Q: What does HSE06 give for Mn on the Ge site (Mn$_{Ge}$) in rutile germanium oxide (charge 0, spin 3/2, about D2h symmetry)?
A: The net spin on all the Ge atoms is 0.03 electrons, the net spin on all the Mn atoms is 2.93 electrons and the net spin on all the O atoms is 0.05 electrons.